DFT results

Calculations on wurtz-stannite AgCd<sub>2</sub>GaS<sub>4</sub> (-3% biaxial strain in the (001) plane) with TASK yield a hole effective mass (harmonic mean over directions) of 0.683 m_0.
Calculations on C<sub>4</sub>H<sub>9</sub>PO<sub>4</sub>S [Pc] with r²SCAN+D3(BJ) yield a hole effective mass (harmonic mean over directions) of 1.757 m_0.
With r²SCAN+D3(BJ), we obtain for ZrPtS<sub>4</sub> [P-1] a hole effective mass (harmonic mean over directions) of 0.878 m_0 and a relative energy E<sub>rel</sub> (reference: P2/m ordering) of -38.00 meV per atom.
Calculations on hexagonal diamond Si (+0.75% shear strain between [11-20] and [0001]) with DFT-PBEsol (remark: doubtful: the gap is so narrow that the bands may be inverted) yield a hole effective mass (harmonic mean over directions) of 0.262 m_0. Experiment gives unstrained Si (Fd-3m) a hole mass of 0.537 m_e.